When C2H8N6NiS2 in P21/c, no. 14 (pressurized to 2 GPa) is calculated with r2SCAN+rVV10, the longest S–X distance (X = first-shell neighbor) is 1.760 Å and the ΔV/V is -7.399 %.
We ran r²SCAN on SnGe6Se3S2Te2 in Imm2, no. 44 (pressurized to 4 GPa) and found that its longest S–X distance (X = first-shell neighbor) is 3.020 Å and its ΔV/V is -8.801 %.
We ran HSE06 on Li2PbSnS2Se2 in P2 (+0.75% biaxial strain in the (001) plane) and found that its longest S–X distance (X = first-shell neighbor) is 2.489 Å and its ε⊥ (normal to the (001) plane) is -0.679 %.
When Ag2InYBa2S2Se4 in C2/m, no. 12 (+0.75% [100] uniaxial strain) is calculated with HSE06, the longest S–X distance (X = first-shell neighbor) is 3.142 Å and the mean transverse strain ε_trans is -0.174 %.
We ran r2SCAN+D3(BJ) on MoNb2TaS8 in Pmm2, no. 25 (+0.5% [100] uniaxial strain) and found that its longest S–X distance (X = first-shell neighbor) is 2.476 Å and its mean transverse strain ε_trans is -0.112 %.
When C7H16F3NO3S in P-1, no. 2 (pressurized to 1 GPa) is calculated with HSE06+D3, the longest S–X distance (X = first-shell neighbor) is 1.438 Å and the ΔV/V is -7.157 %.
When CdHg3STe3 in Amm2 (+1% biaxial strain in the (001) plane) is calculated with r²SCAN, the longest S–X distance (X = first-shell neighbor) is 2.650 Å and the ε⊥ (normal to the (001) plane) is -1.465 %.
We ran r²SCAN on Hg4BeSe3S2 in Imm2, no. 44 (pressurized to 1 GPa) and found that its longest S–X distance (X = first-shell neighbor) is 2.551 Å and its ΔV/V is -1.649 %.
We ran rVV10 on Ti2ZrMoS8 in P2/m (-1.5% uniaxial strain along [100]) and found that its longest S–X distance (X = first-shell neighbor) is 2.541 Å and its mean transverse strain ε_trans is 0.337 %.
When In2Zr3S6 in C2/m, no. 12 (under biaxial strain of -2.25% in the (010) plane) is calculated with r²SCAN, the longest S–X distance (X = first-shell neighbor) is 2.603 Å and the ε⊥ (normal to the (010) plane) is 0.925 %.
When WSSe in Pm, no. 6 (+1.5% [001] uniaxial strain) is calculated with r2SCAN+D3(BJ), the longest S–X distance (X = first-shell neighbor) is 2.419 Å.
We ran GGA-PBEsol on BiInS2 in C2/m, no. 12 (pressurized to 6 GPa) and found that its longest S–X distance (X = first-shell neighbor) is 2.691 Å and its ΔV/V is -10.51 %.
We ran HSE06 on Zr2Cu4Te5S in Cm, no. 8 (under biaxial strain of +1.5% in the (001) plane) and found that its longest S–X distance (X = first-shell neighbor) is 2.549 Å and its ε⊥ (normal to the (001) plane) is -1.080 %.
We ran r2SCAN+D3(BJ) on Co2S in Cmcm, no. 63 (pressurized to 2 GPa) and found that its longest S–X distance (X = first-shell neighbor) is 2.155 Å and its ΔV/V is -3.001 %.
We ran HSE06 on Cd2Pb2SSe3 in Cm, no. 8 (pressurized to 4.5 GPa) and found that its longest S–X distance (X = first-shell neighbor) is 2.943 Å and its ΔV/V is -6.160 %.
We ran r²SCAN on Sc3SiS2 in Immm, no. 71 (under biaxial strain of +1% in the (001) plane) and found that its longest S–X distance (X = first-shell neighbor) is 2.677 Å and its ε⊥ (normal to the (001) plane) is -0.585 %.
When Cd3PbS4 in Pm, no. 6 (under biaxial strain of +2.25% in the (001) plane) is calculated with HSE06, the longest S–X distance (X = first-shell neighbor) is 2.958 Å and the ε⊥ (normal to the (001) plane) is -3.027 %.
When MnK2S2 in Ibam, no. 72 is calculated with r²SCAN, the longest S–X distance (X = first-shell neighbor) is 2.440 Å.
When C7H5NS5 in P-1, no. 2 (-1% [100] uniaxial strain) is calculated with r2SCAN+D3(BJ), the longest S–X distance (X = first-shell neighbor) is 1.701 Å and the mean transverse strain ε_trans is 0.232 %.
When C4H12F4O2S2Sn2 in P-1 (at 6 GPa) is calculated with r2SCAN+D3(BJ), the longest S–X distance (X = first-shell neighbor) is 1.535 Å and the ΔV/V is -21.48 %.
We ran HSE06+D3 on Ga2In2SSe3 in Pm, no. 6 (under biaxial strain of -2.4% in the (001) plane) and found that its longest S–X distance (X = first-shell neighbor) is 2.533 Å.
We ran r²SCAN on Bi2AlS4I in C2/m (-2% biaxial strain in the (001) plane) and found that its longest S–X distance (X = first-shell neighbor) is 2.682 Å and its ε⊥ (normal to the (001) plane) is 1.962 %.
When P4S9 in P21/c, no. 14 (+2% [100] uniaxial strain) is calculated with r2SCAN+D3(BJ), the longest S–X distance (X = first-shell neighbor) is 2.117 Å.
We ran HSE06 on ZnCd4S4Se in P1 (-0.5% uniaxial strain along [010]) and found that its longest S–X distance (X = first-shell neighbor) is 2.556 Å and its mean transverse strain ε_trans is 0.167 %.
When Mo3Se2S2Te2 in Cm, no. 8 (pressurized to 1.5 GPa) is calculated with r2SCAN+rVV10, the longest S–X distance (X = first-shell neighbor) is 2.423 Å and the ΔV/V is -3.366 %.
When PS3F in Pc, no. 7 (under biaxial strain of +2.4% in the (100) plane) is calculated with HSE06+D3, the longest S–X distance (X = first-shell neighbor) is 2.116 Å.
We ran r2SCAN+D3(BJ) on orpiment (As2S3) (under biaxial strain of +2% in the (010) plane) and found that its longest S–X distance (X = first-shell neighbor) is 2.304 Å and its ε⊥ (normal to the (010) plane) is -0.942 %.
We ran HSE06+D3 on HfS2Br2 in C2/m, no. 12 (under biaxial strain of +3% in the (001) plane) and found that its longest S–X distance (X = first-shell neighbor) is 2.048 Å and its ε⊥ (normal to the (001) plane) is -1.206 %.